r2SCAN ΔSCF on r2SCAN+rVV10 geometries run on SiO2(101) (α-cristobalite, single SiOH: 4.9 nm⁻²), C atom (in C12H31MoN4; bonded to 3 H and C; C-C 1.53 Å; one of 3 alike) of the adsorbed product of the step O-H* + Mo(NtBu)2(NMe2)2 → O-Mo(NtBu)(NHtBu)(NMe2)2*, 0.61 nm⁻² coverage (remark: not checked against measurements; the product may have lower forms) finished: core-level C 1s binding-energy shift (relative to C bonded to 3 H and C in gaseous Mo(NtBu)2(NMe2)2) = 0.12 eV, initial-state part of the C 1s shift (relative to C bonded to 3 H and C in gaseous Mo(NtBu)2(NMe2)2) = 0.62 eV, final-state (screening) part of the C 1s shift (relative to C bonded to 3 H and C in gaseous Mo(NtBu)2(NMe2)2) = -0.50 eV